First-principles data

Sr(001) on C(001) (diamond structure) was studied in r²SCAN+rVV10, where its equilibrium interfacial distance d<sub>0</sub> equals 1.81 angstrom. the interface between Cu<sub>3</sub>Au(111) and Zr-terminated orthorhombic perovskite-type CaZrO<sub>3</sub>(010) was studied in r²SCAN+rVV10, where its equilibrium interfacial distance d<sub>0</sub> equals 2.15 angstrom. the interface between Au(111) and rutile-type ZnF<sub>2</sub>(100) was studied in r²SCAN+rVV10, where its equilibrium interfacial distance d<sub>0</sub> equals 2.58 angstrom. Within r²SCAN+rVV10, the interface between Rh(111) and shcherbinaite-type V<sub>2</sub>O<sub>5</sub>(001) is found to have an equilibrium interfacial distance d<sub>0</sub> of 1.90 angstrom.